Task: estimate the HSE06 on r²SCAN+rVV10 geometries result for wurtzite ZnO with Li on 16.7% of the cation sites and Sc on 16.7% of the cation sites (stress-free, one quasi-random Zn32Li8Sc8O48 cell, lowest unconstrained path found for polarization reversal in 48 formula units) (remark: not checked against measurements).
Answer: energy barrier for polarization reversal 30.0 meV per formula unit

Q: What does LDA give for ZrO2:(La,Nb) in the polar Pca2₁ phase, on 6.25% and 6.25% of cation sites respectively ((001) layer, 0% biaxial strain, one quasi-random Zr28La2Nb2O64 structure, lowest polarization-inversion path found with no constraint on the path, 32 formula units) (remark: not checked against measurements)?
A: The energy barrier for polarization reversal is 15.7 meV per formula unit.

Q: What does HSE06 on r²SCAN+rVV10 geometries give for polar o-phase (Pca21) Hf0.5Zr0.5O2 containing uncompensated O vacancies at a site concentration of 1.56% ((111) film, +2% biaxial strain, Hf16Zr16O63 SQS cell, homogeneous polarization switching with polar and spacer layers interchanged) (remark: not checked against measurements; may be too low, as this method's own top may lie elsewhere; another path to the same state is lower)?
A: The energy barrier for polarization reversal is 43.6 meV per formula unit.

Q: What does HSE06 on r²SCAN+rVV10 geometries give for the polar Pca2₁ phase of ZrO2 with 6.25 cat.% Ga and compensating vacancies on 1.56% of O sites ((111) layer, 0% biaxial strain, one quasi-random Zr30Ga2O63 structure, lowest polarization-inversion path found with no constraint on the path, 32 formula units) (remark: not checked against measurements)?
A: The energy barrier for polarization reversal is 20.8 meV per formula unit.

Task: estimate the r2SCAN result for the polar Pca2₁ phase of ZrO2 with 6.25 cat.% Ce ((001) layer, +3% biaxial strain, one quasi-random Zr30Ce2O64 structure, lowest polarization-inversion path found with no constraint on the path, 32 formula units) (remark: not checked against measurements; the path passes a structure below both polar states; its saddle is one of uniform reversal).
Answer: energy barrier for polarization reversal 1.8 meV per formula unit

Q: What does LDA give for the polar Pca2₁ phase of ZrO2 with 6.25 cat.% Lu and compensating vacancies on 1.56% of O sites ((001) film, 0% biaxial strain, Zr30Lu2O63 SQS cell, homogeneous polarization switching with polar and spacer layers interchanged) (remark: not checked against measurements)?
A: The energy barrier for polarization reversal is 32.9 meV per formula unit, the reaction energy of polarization switching, E_final − E_initial, without dopant rearrangement is 15.1 meV per formula unit and the Psp (half the switching charge along c) is 50.9 μC/cm2.

Task: estimate the HSE06 on r²SCAN+rVV10 geometries result for the polar Pca2₁ phase of HfO2 with 6.25 cat.% La and compensating vacancies on 1.56% of O sites ((111) layer, +2% biaxial strain, one quasi-random Hf30La2O63 structure, lowest polarization-inversion path found with no constraint on the path, 32 formula units) (remark: not checked against measurements).
Answer: energy barrier for polarization reversal 43.0 meV per formula unit

Q: What does LDA give for N-doped Pca2₁ ZrO2 with N substituting on 3.12% of the anion sublattice and compensating O vacancies on 1.56% of O sites ((111) film, biaxial strain of 0%, Zr32O61N2 cell, uniform switching where the spacer layers take over the polar role and vice versa) (remark: not checked against measurements)?
A: The energy barrier for polarization reversal is 50.8 meV per formula unit, the reaction energy of polarization switching, E_final − E_initial, without dopant rearrangement is 36.4 meV per formula unit and the Psp (half the switching charge along c) is 53.3 μC/cm2.

Q: What does r2SCAN give for the polar Pca2₁ phase of ZrO2 with 6.25 cat.% Sn (biaxially strained (-2%) (001) film, single Zr30Sn2O64 SQS, coherent polarization reversal, O-crossing path through Pbcm (cation planes traversed)) (remark: not checked against measurements)?
A: The energy barrier for polarization reversal is 130.4 meV per formula unit, the reaction energy of polarization switching, E_final − E_initial, without dopant rearrangement is 0.2 meV per formula unit and the Psp (half the switching charge along c) is 66.9 μC/cm2.

Q: What does r2SCAN give for polar orthorhombic (Pca21) HfO2 with Y on 3.12% of the cation sites and H on 1.56% of the anion sites (stress-free, one quasi-random Hf31YO63H cell, uniform polarization reversal with the polar and spacer layers swapping roles) (remark: not checked against measurements; another path to the same state is lower)?
A: The energy barrier for polarization reversal is 68.3 meV per formula unit.

Task: estimate the r2SCAN result for the polar Pca2₁ phase of Hf0.75Zr0.25O2 with 6.25 cat.% Ca and compensating vacancies on 3.12% of O sites (zero stress, single Hf23Zr7Ca2O62 SQS cell, homogeneous polarization switching with polar and spacer layers interchanged) (remark: not checked against measurements).
Answer: energy barrier for polarization reversal 63.0 meV per formula unit, reaction energy of polarization switching, E_final − E_initial, without dopant rearrangement 43.8 meV per formula unit and Psp (half the switching charge along c) 44.6 μC/cm2

Task: estimate the r²SCAN+rVV10 result for wurtzite AlN co-doped with Be (12.5% of cation sites) and Ti (12.5% of cation sites) (fully relaxed, one Al36Be6Ti6N48 SQS, lowest unconstrained polarization switching pathway found for 48 f.u.) (remark: not checked against measurements).
Answer: energy barrier for polarization reversal 67.4 meV per formula unit

Task: estimate the HSE06 on r²SCAN+rVV10 geometries result for Pca2₁ HfO2 with 6.25% Gd on cation sites and 3.12% F on anion sites (zero stress, single Hf30Gd2O62F2 SQS cell, homogeneous polarization switching with polar and spacer layers interchanged) (remark: not checked against measurements; may be too low, as this method's own top may lie elsewhere; another path to the same state is lower).
Answer: energy barrier for polarization reversal 52.9 meV per formula unit

Q: What does r2SCAN give for Pca2₁ ZrO2 with 3.12% La on cation sites and 1.56% H on anion sites (cell relaxed to zero stress, single Zr31LaO63H SQS, all units switched together through Pbcm, oxygen penetrating the cation planes) (remark: not checked against measurements)?
A: The energy barrier for polarization reversal is 140.6 meV per formula unit, the reaction energy of polarization switching, E_final − E_initial, without dopant rearrangement is 0.0 meV per formula unit and the Psp (half the switching charge along c) is 67.4 μC/cm2.

Task: estimate the LDA result for cation-substituted wurtzite AlN with 25 Mg and 25 Zr atoms per 100 cation sites and the dopants filling neighboring c-plane layers one at a time (zero stress, Al24Mg12Zr12N48 supercell, lowest-energy unconstrained polarization switching path found for 48 formula units) (remark: not checked against measurements; its saddle is one of uniform reversal).
Answer: energy barrier for polarization reversal 32.6 meV per formula unit

Task: estimate the r²SCAN+rVV10 result for w-ZnO with 2.08% Sn and 2.08% compensating vacancies on the cation sublattice (fully relaxed, one Zn46SnO48 SQS, uniform switching through the layered hexagonal (P6_3/mmc) structure) (remark: not checked against measurements).
Answer: energy barrier for polarization reversal 76.1 meV per formula unit, reaction energy of polarization switching, E_final − E_initial, without dopant rearrangement 0.0 meV per formula unit and Psp (half the switching charge along c) 80.6 μC/cm2

Task: estimate the PBEsol result for the polar Pca2₁ phase of Hf0.75Zr0.25O2 with 6.25 cat.% Sr and compensating vacancies on 3.12% of O sites (fully relaxed, one Hf23Zr7Sr2O62 SQS, lowest unconstrained polarization switching pathway found for 32 f.u.) (remark: not checked against measurements).
Answer: energy barrier for polarization reversal 24.3 meV per formula unit

Task: estimate the PBEsol result for the polar Pca2₁ phase of Hf0.5Zr0.5O2 with 3.12 cat.% Sr and compensating vacancies on 1.56% of O sites (biaxially strained (0%) (111) film, single Zr16Hf15SrO63 SQS, coherent polarization reversal, O-crossing path through Pbcm (cation planes traversed)) (remark: not checked against measurements).
Answer: energy barrier for polarization reversal 148.9 meV per formula unit, reaction energy of polarization switching, E_final − E_initial, without dopant rearrangement 0.6 meV per formula unit and Psp (half the switching charge along c) 65.1 μC/cm2

Task: estimate the r²SCAN+rVV10 result for wurtzite AlN co-doped with Mg (8.33% of cation sites) and Si (8.33% of cation sites) (Al40Mg4Si4N48 SQS (one configuration), (0001) film strained biaxially by -3%, homogeneous +P to -P or reverse switching through the layered hexagonal structure) (remark: not checked against measurements).
Answer: energy barrier for polarization reversal 666.8 meV per formula unit, reaction energy of polarization switching, E_final − E_initial, without dopant rearrangement 2.1 meV per formula unit and Psp (half the switching charge along c) 150.0 μC/cm2

Q: What does r²SCAN+rVV10 give for wurtzite GaN co-doped with Li (4.17% of cation sites) and Hf (8.33% of cation sites) (fully relaxed, one Ga42Hf4Li2N48 SQS, lowest unconstrained polarization switching pathway found for 48 f.u.) (remark: not checked against measurements)?
A: The energy barrier for polarization reversal is 96.2 meV per formula unit.

Q: What does r²SCAN+rVV10 give for wurtzite Al0.67Sc0.33N doped with 16.7% Y on the cation sites (Al24Sc16Y8N48 SQS (one configuration), (0001) film strained biaxially by 0%, homogeneous +P to -P or reverse switching through the layered hexagonal structure) (remark: not checked against measurements)?
A: The energy barrier for polarization reversal is 174.9 meV per formula unit and the reaction energy of polarization switching, E_final − E_initial, without dopant rearrangement is -0.6 meV per formula unit.

Q: What does HSE06 on r²SCAN+rVV10 geometries give for polar o-phase (Pca21) ZrO2 containing uncompensated O vacancies at a site concentration of 1.56% ((001) film at 0% biaxial strain (Zr32O63 cell), homogeneous polar-to-reversed-polar path via tetragonal symmetry) (remark: not checked against measurements)?
A: The energy barrier for polarization reversal is 41.2 meV per formula unit.

Q: What does PBEsol give for the polar Pca2₁ phase of HfO2 with 12.5 cat.% Sc and compensating vacancies on 3.12% of O sites ((001) film, -2% biaxial strain, Hf28Sc4O62 SQS cell, homogeneous polarization switching via the tetragonal phase) (remark: not checked against measurements; the tetragonal structure is distorted)?
A: The energy barrier for polarization reversal is 51.7 meV per formula unit, the reaction energy of polarization switching, E_final − E_initial, without dopant rearrangement is 24.1 meV per formula unit and the Psp (half the switching charge along c) is 47.1 μC/cm2.

Task: estimate the PBEsol result for wurtzite GaN doped with 16.7% In on the cation sites ((0001) layer, -3% biaxial strain, one quasi-random Ga40In8N48 structure, lowest polarization-inversion path found with no constraint on the path, 48 formula units) (remark: not checked against measurements).
Answer: energy barrier for polarization reversal 126.4 meV per formula unit